{"compound": "Hf₃N₈Si₃", "space_group": "R3", "method": "PET-OMat-S (machine-learned potential)", "bulk modulus B_0 [GPa]": 163}
{"compound": "ordered ZnS₀.₅Se₀.₅", "space_group": "P3m1", "method": "GLLB-SC", "CBM effective mass [m₀]": 0.17}